Relaxed structures from a DFT study of these cases:
- interstitial F in NbC (Fm-3m)
- a neutral C vacancy in NbC (Fm-3m)
- F trapped at a vacancy of C in NbC (Fm-3m)
- a neutral Nb vacancy in NbC (Fm-3m)
- F trapped at a vacancy of Nb in NbC (Fm-3m)
- F migration by the interstitial mechanism in NbC (Fm-3m); at rest F takes a site of C and pushes that atom out

They can include metastable forms, forms that only their symmetry keeps from distorting, and reference structures, such as a clean host or a free molecule. Many lattices were held, and may come from another functional. Learned potentials proposed many of the starting structures, and made any amorphous part.

A supercell (64 C, 1 F and 63 Nb atoms), relaxed in r2SCAN:
128
Lattice="0 9.015 9.015 9.015 0 9.015 9.015 9.015 0" pbc="T T T"
C 9.031 9.028 1.822
C 2.25 2.243 2.243
Nb 0 2.303 2.303
Nb 2.245 4.5 2.272
C 4.509 4.508 2.259
C 6.762 6.76 2.256
Nb 11.209 9.018 2.438
Nb 2.245 2.272 4.5
C 4.509 2.259 4.508
Nb 0.023 4.506 4.506
C 2.255 4.505 4.505
Nb 4.486 4.522 4.522
C 6.76 4.508 4.508
Nb 2.262 6.736 4.506
C 4.515 6.757 4.504
Nb 6.76 6.781 4.486
C 9.009 6.768 4.503
Nb 4.551 9.002 4.508
C 6.765 9.016 4.508
Nb 8.975 9.021 4.548
C 11.261 9.016 4.509
Nb 6.758 11.258 4.52
C 9.007 11.272 4.515
Nb 2.261 4.506 6.736
C 6.759 6.748 6.748
Nb 9.033 6.747 6.747
Nb 6.769 9.03 6.73
C 9.022 9.007 6.737
Nb 11.272 9.014 6.684
Nb 9.03 11.264 6.742
C 6.762 2.256 6.76
C 4.515 4.504 6.757
Nb 6.76 4.487 6.781
C 9.009 4.503 6.768
Nb 0.02 6.799 6.798
C 2.249 6.772 6.772
Nb 4.479 6.808 6.808
C 11.278 6.756 6.756
Nb 13.526 6.797 6.798
C 4.491 9.014 6.772
C 13.541 9.014 6.775
Nb 4.457 11.22 6.807
Nb 13.521 11.235 6.788
C 6.755 11.275 6.755
C 11.276 11.268 6.758
Nb 6.75 13.511 6.777
C 9.012 13.517 6.758
C 9.031 1.823 9.028
Nb 11.209 2.438 9.018
Nb 4.552 4.508 9.002
C 6.765 4.509 9.015
Nb 8.975 4.549 9.021
C 11.261 4.509 9.016
Nb 6.769 6.73 9.03
C 9.022 6.738 9.006
Nb 11.272 6.683 9.014
C 4.492 6.773 9.013
C 13.54 6.775 9.014
F 2.335 8.998 9.001
Nb 4.726 9.008 9.007
C 6.795 9.004 9.004
Nb 8.99 9.018 9.018
C 11.303 9.014 9.014
Nb 13.458 9.01 9.01
C 16.216 9.033 9.033
C 4.464 11.248 9.017
C 9.025 11.241 9.006
Nb 6.775 11.28 9.009
Nb 11.287 11.323 9.019
C 13.522 11.266 9.018
Nb 15.73 11.311 9.013
C 6.758 13.515 9.017
Nb 8.959 13.458 9.023
C 11.256 13.513 9.014
Nb 4.552 13.553 9.009
Nb 11.195 15.58 9.005
C 9.031 15.704 9.005
Nb 6.832 15.772 9.018
C 17.495 9.569 9.569
Nb 4.457 6.807 11.219
Nb 13.521 6.787 11.235
C 4.464 9.017 11.248
C 9.025 9.006 11.241
Nb 4.476 11.226 11.226
Nb 9.043 15.78 11.238
C 11.258 15.797 11.248
Nb 6.758 4.52 11.258
C 9.007 4.515 11.272
Nb 9.031 6.742 11.264
C 6.755 6.755 11.275
C 11.277 6.758 11.267
Nb 6.775 9.009 11.28
Nb 11.288 9.019 11.322
C 13.522 9.018 11.266
Nb 15.73 9.014 11.311
C 6.753 11.274 11.274
Nb 9.008 11.27 11.269
C 11.267 11.27 11.27
Nb 13.524 11.254 11.253
C 15.764 11.284 11.284
Nb 6.769 13.528 11.257
C 9.008 13.516 11.272
Nb 11.256 13.521 11.292
C 13.52 13.522 11.279
Nb 6.749 6.777 13.511
C 9.012 6.758 13.517
C 6.757 9.017 13.515
Nb 8.959 9.023 13.457
C 11.256 9.015 13.513
Nb 6.768 11.256 13.528
C 9.008 11.272 13.516
Nb 11.256 11.292 13.521
C 13.52 11.279 13.522
Nb 9.038 13.525 13.525
C 11.267 13.525 13.525
Nb 13.496 13.537 13.537
C 15.768 13.527 13.526
Nb 11.279 15.761 13.52
C 13.524 15.775 13.525
Nb 4.552 9.009 13.553
Nb 11.195 9.006 15.58
C 9.031 9.006 15.705
Nb 6.832 9.018 15.772
Nb 9.043 11.238 15.78
C 11.258 11.249 15.797
Nb 11.279 13.52 15.761
C 13.524 13.525 15.774
C 15.789 15.78 15.78
